Computed values

amorphous In-Ga-Zn oxide (In:Ga:Zn = 2:1:1), O atom (bonded to 1 In, 2 Ga and 1 Zn; to 1 In, 1 Ga and 1 Zn without the defect; 1.77 Å from the defect) at an O vacancy (charge +2; the missing O was bonded to 1 In and 2 Ga; nearest metals Ga at 1.7 Å, Ga at 2.2 Å, In at 2.3 Å, Zn at 3.1 Å and In at 3.3 Å)
functional: r2SCAN
remark: not checked against measurements; a learned potential made the glass; includes a lasting rearrangement of the glass; without the cell's charged background, about 0.2 eV higher per unit of positive charge; with the core hole its sign may differ
initial-state ΔBE(O 1s) vs. the O mean in the defect-free film: 0.43 eV
initial-state oxygen 1s core-electron binding energy minus that of the same atom without the defect: 0.76 eV

amorphous Ga-Zn oxide (Ga:Zn = 2:1), O atom (bonded to 1 Ga and 2 Zn at 1.79 to 1.98 Å), defect-free, quenched sample 7
functional: r²SCAN with semicore states
remark: such values missed their lab check; a learned potential made the glass
NQCC C_Q for ¹⁷O: -4.43 MHz

HF- and H₃O⁺-induced rupture of the Si-O linkage in the Si(CH₂OH)(OH)₂-OSiH₃ cluster (a model of a low-k film or a silane monolayer) in aqueous solution, explicit solvation by 3 extra waters, 1 molar etchant in preassociated form, associative channel
functional: ωB97M-V/SMD//B3LYP-D4
remark: this method missed its lab check; the change with temperature is unreliable
ΔG‡(80 °C, largest rise from reactants or any earlier minimum): 59.0 kJ/mol
decadic logarithm of the Eyring–Polanyi rate per bond in s⁻¹ at 80 °C with the pre-formed etchant complex at 1 mol dm⁻³: 4.1

ZrB₂ (space group P6/mmm, #191), one F atom captured by the B monovacancy, F coordination: 3 Zr + 4 B, incl. E_f of the B vacancy, μ_F from F₂(g), μ_B from elemental B
functional: r2SCAN
remark: not checked against measurements
solution energy without ZPE correction: 2.50 eV
ZPE-corrected solution energy: 2.55 eV

hydroxylated (-111) surface of monoclinic ZrO₂ with 4.5 bridging OH groups per nm², O atom (bonded to C and Si; one of 3 alike) of intact adsorbed (3-aminopropyl)triethoxysilane, at a coverage of 0.75/nm²
functional: PBEsol ΔSCF on r²SCAN+rVV10 geometries
remark: not checked against measurements; a bond of the surface opens
core-level O 1s binding-energy shift (relative to O bonded to C and Si in gaseous APTES): 0.26 eV

bare Rh(111), band of the skeletal bend at N bonded to two C and two Rh (mixed with the symmetric Rh-N stretch of N bonded to two C and two Rh; rock of CH3 bonded to N; the higher in wavenumber of 2 such; one mode per cell) at the reacting site before the step NMe2* + H* → HNMe2 (earlier: HNMe2 dissociates at a bond to H), 1.0 nm² cell
functional: PBEsol
remark: not checked against measurements
infrared intensity I_⊥ (per cell, field perpendicular to the surface plane): 0.1 km/mol

Mo (space group Im-3m), randomly placed Cr atoms on Mo sites, 25.0 per 100 lattice sites, begun with parallel moments, atoms at rest, averaged over directions
functional: LDA + Kubo-Greenwood on PBEsol geometries
remark: functionals differ widely on it; from only two cells
spin-up residual resistivity (spin parallel to the initial moments): 7.1 uOhm cm
spin-down residual resistivity (spin antiparallel to the initial moments): 7.1 uOhm cm

a-LaAlO₃, reaction Al-O + H2 → Al-H + H-O of one molecule with one Al-O bond, one scissile bond (1.76 Å, chosen for a low TS), attacked Al center bound to 4 O, leaving-group O to 1 Al and 3 La at 84°, 123° and 131° to the scissile bond
functional: transition-state theory on r²SCAN+rVV10
remark: not checked against measurements; a learned potential made the glass; other bonds change too; includes the molecule's move from another atom, where it may react more easily; the attacked bond doesn't fully break; a higher saddle may lie on the way; no tunnelling or back reaction
log10(A/s⁻¹) at 25 °C (ZPE term included in A): 13.4
log10(A/s⁻¹) at 400 °C (ZPE term included in A): 12.8
log10(A/s⁻¹) at 900 °C (ZPE term included in A): 12.5

amorphous In-Zn-O with In:Zn = 1:3, In atom (bonded to 6 O; to 5 O without the defect; 3.56 Å from the defect) at an O vacancy holding one H (charge +1; as H on metal; the missing O was bonded to 3 In and 1 Zn; nearest metals In at 2.0 Å, In at 2.3 Å, Zn at 2.6 Å, In at 2.7 Å and In at 3.6 Å)
functional: r2SCAN
remark: not checked against measurements; a learned potential made the glass; without the cell's charged background, about 0.2 eV higher per unit of positive charge; with the core hole its sign may differ
initial-state ΔBE(In 1s) vs. the In mean in the defect-free film: -0.04 eV
initial-state indium 1s core-electron binding energy minus that of the same atom without the defect: 0.07 eV

the reaction Ir(acac)3(g) + 9 H2O(g) → Ir(s) + 15 CO(g) + 39/2 H2(g), acac: acetylacetonate
functional: RPBE//rev-vdW-DF2
remark: this method missed its lab check, putting depositions too far uphill
reaction energy (electronic): 20.56 eV
Δ_rG at 200 °C, p_i = 1 bar for every gas: -0.13 eV
Δ_rG at 300 °C, p_i = 1 bar for every gas: -3.47 eV
Δ_rG at 400 °C, p_i = 1 bar for every gas: -6.85 eV

amorphous As2Se3, reaction As-As + HF → As-F + H-As of one molecule with one As-As bond, at one 2.57 Å bond picked for a low product, with the attacked As bonded to 2 Se and 1 As, and the leaving As to 2 Se and 1 As at angles of 97° and 98° to the bond, before the molecule comes
functional: r²SCAN+rVV10
remark: a learned potential made the glass
q_Bader(attacked As): 0.33 e
net atomic charge of the leaving As from Bader analysis: 0.36 e

TiN(100) with each replaced N exchanged for 2 O, 11.2 per nm², starting from the bare surface, recoil ejection of Ti from the surface, Ti bonded to 5 O atoms of the slab and 0.44 Å lower than the highest atom, initial velocity along the outward normal, 0.71 nm² supercell, T = 0 K
functional: r²SCAN+rVV10 on r²SCAN geometries
remark: not checked against measurements; the free atom's calculated spin isn't the real one's
E_removal (neutral Ti to infinite separation, unrelaxed): 13.28 eV

aqueous-phase scission of the germanium–silicon bond in GeH₂(SiH₃)-SiH₃ (a molecular model for SiGe) by HF, no explicit water beyond the model, etchant concentration 1 mol·L⁻¹, direct mechanism, no adduct formed
functional: ωB97M-V/SMD//B3LYP-D4
remark: this method missed its lab check
E_elec(RC) rel. to isolated reactants: -6.6 kJ/mol
apparent electronic barrier ΔE‡ from the separated reactants, Ge-F forms, Ge-Si breaks and H transfer: 170.0 kJ/mol
electronic energy of the product complex relative to the isolated reactants: -36.6 kJ/mol

gas-phase ion-pair formation e⁻ + PdCpH → PdH⁺ + Cp⁻ + e⁻
functional: B2GP-PLYP-D3(BJ)//ωB97X-D3(BJ)
remark: not checked against measurements
thermochemical reaction threshold ΔE(0 K): 9.07 eV

clean Ta(110), ordered monolayer of the carboxylic acid C7HF5O2 (R-COOH → RCOO* + ½ H2, R = pentafluorophenyl), grafting density 3.72 molecules/nm², 2 per simulation cell
functional: r²SCAN+rVV10 on rev-vdW-DF2 geometries
remark: not checked against measurements; a carboxylate has bent over, and binds through its carbon too
SAM formation energy per molecule vs the unfunctionalized surface and gas-phase precursor (negative if exothermic): -4.25 eV

the aqueous cleavage of the Sn-O bond of Sn(OH)3-OSn(OH)3 (a cluster model of SnO2) by HF2⁻, 2 further explicit waters, etchant at 1 mol/L, a path on which the metal first binds the new group
functional: ωB97M-V/C-PCM//B3LYP-D4
remark: this method missed its lab check; includes the metal's uptake of water; the metal may hold too few waters; forms with a further bridge, which can be much lower, were left out
ΔG_RC relative to isolated reactants (T = 25 °C): -65.7 kJ/mol
ΔG‡(TS1) vs. separated reactants (Sn–F formation + H transfer, 25 °C): -51.9 kJ/mol
Gibbs free energy of the first intermediate (bond intact, new non-water ligand on the metal) relative to the separated reactants at 25 °C: -118.6 kJ/mol
Gibbs energy of the Sn–F bond-forming transition state (TS2) at 25 °C measured from the reactants at infinite separation: -99.4 kJ/mol
G_rel of intermediate 2 after coordination of a new non-water ligand to the metal and before bond cleavage (25 °C, reference: separated reactants): -165.4 kJ/mol
ΔG‡ for Sn-O bond cleavage via TS3 measured from the separated reactants at 25 °C: -112.4 kJ/mol

alpha-Al₂O₃ (space group R-3c, #167), complex formed by an Y dopant on an Al site and a C dopant on an Al site (YAl–CAl), charge +2, spin 1/2, about C1 symmetry, nucleus: Al with 6 O at 1.81 to 2.01 Å, 2.01 Å from the atom with the most spin
functional: HSE06
e²qQ/h of ²⁷Al: -7.96 MHz
electric field gradient asymmetry parameter: 0.52
∫(ρ↑ − ρ↓) dV over the atom's Voronoi cell: -0.005 electrons
s contribution to the site's PAW-sphere spin magnetisation: -0.001 electrons
p contribution to the site's PAW-sphere spin magnetisation: -0.003 electrons
atomic d spin population ρ_d (PAW sphere): -0.001 electrons

rutile (TiO₂), complex formed by the O vacancy and a Ga dopant on a Ti site (VO–GaTi), charge 0, spin 1/2, about C1 symmetry, nucleus: Ga with 5 O at 1.83 to 1.95 Å, part of the defect, 7.3 Å from the atom with the most spin
functional: PBEsol on HSE06 geometries
remark: the defect's images may have set the spin's place
⁶⁹Ga quadrupole coupling constant: 13.8 MHz
∫(ρ↑ − ρ↓) dV over the atom's Voronoi cell: 0.001 electrons

Si–O bond cleavage in SiF₃-OZr(OH)₃ (zirconium silicate cluster model) by HF with H₃O⁺ in aqueous solution, explicit solvation by 3 extra waters, 1 molar etchant in preassociated form, associative channel
functional: ωB97M-V/C-PCM//B3LYP-D4
remark: this method missed its lab check; includes the metal's uptake of water; the metal may hold too few waters; forms with a further bridge, which can be much lower, were left out
Gibbs energy of the third reaction intermediate (adduct) minus the summed Gibbs energies of the individual reactants at 25 °C: -81.2 kJ/mol
Gibbs free energy of TS4 (Si–O cleavage and H transfer) relative to the separated reactants at 25 °C: -57.7 kJ/mol
ΔG_PC relative to isolated reactants (T = 25 °C): -76.4 kJ/mol

reaction Ru(acac)2(CO)2* → Ru(acac)(CO)2* + acac* on Al-terminated RuAl(100) precovered with 1.9 acac per nm², 1.61 nm² cell, acac: acetylacetonate
functional: rev-vdW-DF2
remark: the barrier may be far too high, as the path may not begin at the reactant's lowest pose
breaking Ru-O bond distance at the TS: 2.38 angstrom
magnitude of the imaginary frequency at the transition state in the rigid-slab approximation: 73 1/cm
q_ads(TS), net Bader charge: -2.57 e
zero-point energy correction to the forward activation energy: -0.01 eV

surface decomposition of CH₃CHCH₂* to CH₃CCH₂* + H* on the Al termination of NiAl(100)
functional: r²SCAN+rVV10//rev-vdW-DF2
remark: not checked against measurements
reaction energy for separately adsorbed reactants and products: 0.08 eV

Ge, complex formed by a substitutional P atom and a substitutional C atom (PGe–CGe), total spin moment of 1 μB in the 0 charge state and 0 μB in the -1 charge state
functional: HISS
remark: the pair isn't bound at some charges; this method missed its lab check
(0/−) acceptor level above the valence band: 0.85 eV
(0/−) acceptor level below the conduction band: 0.22 eV

4H-SiC (space group P63mc), Si on C's site next to vanadium (V, which isn't a vacancy) on Si's site, 4H polytype, charge +3, Cs symmetry, local vibrational mode: the 4th highest of 4, mostly of atoms other than the defect's Si, in a phonon gap
functional: r2SCAN
kinetic energy fraction of the mode localized on the larger contributor of the 2 C neighbors at 1.92 Å from the defect Si: 0.22
modal KE fraction (nearby C, maximum of 3 values): 0.17
mode kinetic energy fraction on the 2nd-largest contributor of 3 nearby C atoms: 0.12
kinetic energy fraction of the mode localized on the smaller contributor of the 2 C neighbors at 1.92 Å from the defect Si: 0.10
modal KE fraction (nearby C, 3rd highest value of 3): 0.08

TaC (space group Fm-3m, #225), vacancy-mediated Sb diffusion, on the Ta sublattice, in a pair with one Ta vacancy
functional: optB86b-vdW on r²SCAN geometries
remark: not checked against measurements
solute–vacancy binding energy (positive = attractive): 0.10 eV

MgO (space group Fm-3m), Cu on Mg's site, neutral, 1 unpaired electron
functional: r²SCAN + T-matrix and Boltzmann transport
remark: this method missed its lab check; leaves out scattering by the defect's spin or reorientation
defect concentration giving Δκ_L/κ_L,0 = −10% at 300 K: 3.6e+19 cm^-3
defect concentration giving Δκ_L/κ_L,0 = −50% at 300 K: 6.2e+20 cm^-3

amorphous In-Ga-Zn oxide (In:Ga:Zn = 5:1:3), Zn atom (bonded to 4 O; 3.45 Å from the defect) at an O vacancy holding two H (charge 0; as two H on metals; the missing O was bonded to 2 In, 1 Ga and 1 Zn; nearest metals Zn at 2.1 Å, Ga at 2.1 Å, In at 2.2 Å, In at 2.3 Å and In at 3.4 Å)
functional: r2SCAN
remark: such values missed their lab check; a learned potential made the glass
⁶⁷Zn quadrupolar coupling constant C_Q: 25.9 MHz
quadrupolar asymmetry parameter η_Q: 0.74

I-covered InP(110) at a coverage of 2.7 I atoms/nm², starting from the clean surface, surface area of 1.47 nm² per cell
functional: r²SCAN+rVV10
remark: a rebuilt layer, which a real surface needn't reach; this method missed its lab check on level shifts
valence band edge of the top half of the slab, referenced to the vacuum level: -5.94 eV
lowest unoccupied state in the upper half of the slab, referenced to the vacuum level: -4.61 eV

monoclinic HfO2 (space group P21/c), Cd on Hf's site, charge -1, spin 1/2, about C1 symmetry, nucleus: Hf with 7 O at 2.08 to 2.16 Å, 2.08 Å from the atom with the most spin
functional: r²SCAN on HSE06 geometries
remark: this charge is never the stable one
∫(ρ↑ − ρ↓) dV over the atom's Voronoi cell: -0.015 electrons

[Ca(C₂H₆O₇P₂)(H₂O)₅](aq) + H₂O ⇌ [Ca(C₂H₅O₇P₂)(H₂O)₆]⁻(aq) + H⁺(aq), ligand, in any protonation state: 1-hydroxyethane-1,1-diphosphonate
functional: ωB97M-V/C-PCM//B3LYP-D4 with no outer waters and a literature proton hydration energy
remark: the same calculation in ωB97M-V/SMD missed its lab check
acidity constant pK_a at 25 °C: 10.7

AlN, complex formed by the N vacancy and a Ge dopant on an Al site (VN–GeAl), overall spin moment 1 μB when the defect charge is -1, 0 μB when it is -2, metastable arrangement when it is -1
functional: r2SCAN
remark: one charge is never the lowest (negative U); such barriers missed their lab check, and real ones can be far lower
classical e⁻ capture barrier (CCD curve crossing, q_initial = -1): 0.02 eV
electron capture barrier from Marcus theory (initial charge state -1): 0.03 eV
non-radiative hole-capture barrier by Marcus theory, starting from charge state -2: 1.90 eV

bare AlSb(110) surface, reaction GaCl(g) → GaCl* (adsorption of a growth species), A = 1.61 nm² per surface cell
functional: rev-vdW-DF2//r²SCAN+rVV10
remark: not checked against measurements
energy change on adsorption ΔE: -1.46 eV

freestanding (111)-oriented nonpolar Pbcn Hf₀.₅Zr₀.₅O₂ thin film with a thickness of 5 cation layers, Miller indices referred to a 4.9 × 5.7 × 5.2 Å cell, alternating Hf and Zr planes, 2 O replaced by NH per 48 Å² cell on each surface
functional: one-shot HSE06 on r²SCAN+rVV10 orbitals and geometries
remark: not checked against measurements; the bare film is only metastable; it may have no barrier to the lower form; only metastable
energy per O-to-NH exchange on the clean film by reaction with NH₃ and loss of H₂O (products minus reactants): 1.177 eV